Computed values

We ran r2SCAN+rVV10 on a surface Co atom (bonded to 9 Co, and to S of the adsorbate; 0.1 Å above the adsorbate-free surface's top heavy atom; one of 2 alike) beside reacted BuSH (split into C4H9S (on Co) and H (on Co)) on clean Co(0001) (coverage 1.19 per nm²) (remark: other products may be lower) and found that its shortest Co–Co bond length is 2.41 angstrom, its largest bond length d(Co–Co) is 2.62 angstrom and its Co–S bond length to the adsorbate is 2.25 angstrom.